Computed values

Formula  Symmetry  System  Theory  Volume [Å³ per atom]
Ni3Ir  Immm  -  DFT-PBEsol  11.4
TiAu6Sn  C2/m  +0.75% biaxial strain in the (001) plane  DFT-r2SCAN  18.0
N2NiOPb3  P4/mmm, tetragonal  -  SOGGA  16.6
Al2GaN6Sc3  Cm, monoclinic  +0.8% uniaxial strain along [001]  SCAN  12.2
AuPd5  P4/mmm, tetragonal  -  DFT-PBEsol  14.9
Ba2Al3InO8  P3  -  DFT-PBEsol  15.7
Ge2Hf3Nb3Si  P-62m, hexagonal  -  DFT-PBEsol  17.7
Ag2AlTi  P4/mmm, tetragonal  -  HSE12  16.8
Co3Mn2Si  P63/mmc, hexagonal  -  DFT-r2SCAN  12.2
C4NbW3  Fmm2, orthorhombic  -  PET-OMat-S (machine-learned potential)  10.8
Fe6GaGe  P-6m2, hexagonal  -3% biaxial strain in the (0001) plane  WC  11.1
Pb2SrTe3  P-3m1, trigonal  -  SCAN+rVV10  35.2
F4O2Os  P61, hexagonal  +0.5% biaxial strain in the (0001) plane  rVV10  13.6
AgBaGaMg  R3m, rhombohedral  at 3 GPa  CHGNet 0.3.0 (machine-learned potential)  26.1
AlB2  P6/mmm, hexagonal  +2% uniaxial strain along [11-20]  SevenNet-0 (machine-learned potential)  8.6
Ge4Ir2Pt  R-3m, rhombohedral  -  DFT-HSE06  16.8
Cd2MgTe4Zn  R3m, rhombohedral  R3m order with 10% unlike pairs  DFT-PBEsol  32.4
CGeSn  I41md, tetragonal  -  PET-MAD-S 1.6 (machine-learned potential)  18.0
MgCd3S4  I-42m  -  DFT-r2SCAN  24.7
ZrIrCuAl  P4/nmm  -  DFT-r2SCAN  15.6
Co4Ge2LaSc3Si2  I4mm, tetragonal  -1% biaxial strain in the (001) plane  DFT-PBEsol  16.2
CdTl4P4Se  R3m  -  DFT-r2SCAN  27.9
OPRuY  P4/nmm, tetragonal  +0.5% biaxial strain in the (001) plane  DFT-r2SCAN  15.7
Al2As7B3Ga2  R3m, rhombohedral  -  DFT-r2SCAN  18.9